formula, system, functional, remark, core-level Ge 2p binding-energy shift (relative to the mean line inside the Ge) [eV], initial-state part of the Ge 2p shift (relative to the mean line inside the Ge) [eV], final-state (screening) part of the Ge 2p shift (relative to the mean line inside the Ge) [eV]
GeO2/Ge(110) interface, Ge atom (bonded to 1 H at 1.53 Å and 3 Ge at 2.42 to 2.44 Å; 0.9 Å into the Ge from the interface) in a stack, PBEsol ΔSCF on HSE06 geometries, atoms' shifts narrowly missed their lab check; one small model of the interface, -0.11, -0.31, 0.20